First-principles data

- MgTi₃Ni₄ (#166): r2SCAN modulus of rigidity (G) 58 GPa, Young modulus 153 GPa
- Cu₁₅Ge₄ (#220): PBEsol modulus of rigidity (G) 49 GPa, Young modulus 133 GPa
- Er₃GaS₆ (#36): r2SCAN modulus of rigidity (G) 35 GPa, Young modulus 91 GPa
- Heusler LuPd₂In (#225): r2SCAN modulus of rigidity (G) 42 GPa, Young modulus 113 GPa
- In₂Se₅ (#9): r2SCAN+rVV10 modulus of rigidity (G) 10 GPa, Young modulus 26 GPa
- YSc2Te (Cmcm): PBEsol modulus of rigidity (G) 41 GPa, Young modulus 102 GPa
- PtSbTe (#61): r2SCAN+rVV10 modulus of rigidity (G) 33 GPa, Young modulus 89 GPa
- LiSc₃Te₄ (#139): r2SCAN modulus of rigidity (G) 35 GPa, Young modulus 88 GPa
- CaNi₂As₂ (#139): r2SCAN modulus of rigidity (G) 46 GPa, Young modulus 118 GPa
- GeIr₂O₆ (#12): r2SCAN+rVV10 modulus of rigidity (G) 147 GPa, Young modulus 373 GPa
- Pd5GeSb (P4/mmm): r2SCAN+rVV10 modulus of rigidity (G) 52 GPa, Young modulus 142 GPa
- C6N16 (P63/m): r2SCAN modulus of rigidity (G) 5 GPa, Young modulus 13 GPa
- V₇Al₄₅ (#12): r2SCAN modulus of rigidity (G) 72 GPa, Young modulus 176 GPa
- Ru₄ZnP₂ (#123): r2SCAN modulus of rigidity (G) 80 GPa, Young modulus 216 GPa
- ScIr₃B (#221): r2SCAN+rVV10 modulus of rigidity (G) 136 GPa, Young modulus 349 GPa
- SrBiZr₇O₁₆ (#1): r2SCAN modulus of rigidity (G) 76 GPa, Young modulus 199 GPa
- Fe₂CoB₂ (#127): r2SCAN modulus of rigidity (G) 157 GPa, Young modulus 387 GPa
- GdCuIn (#189): r2SCAN modulus of rigidity (G) 44 GPa, Young modulus 111 GPa
- Nb₂NiP (#11): r2SCAN modulus of rigidity (G) 118 GPa, Young modulus 301 GPa
- CaGa₂S₄ (calcium thiogallate) (#66): r2SCAN modulus of rigidity (G) 26 GPa, Young modulus 66 GPa
- Cu2BeGeS4 (I-42m): r2SCAN modulus of rigidity (G) 44 GPa, Young modulus 113 GPa
- MnSn₃Ge₈Te₁₂ (#8): r2SCAN+rVV10 modulus of rigidity (G) 22 GPa, Young modulus 54 GPa
- Pd₇Se₄ (#18): r2SCAN modulus of rigidity (G) 29 GPa, Young modulus 81 GPa
- La2Pt4Al3 (Cmce): r2SCAN modulus of rigidity (G) 40 GPa, Young modulus 109 GPa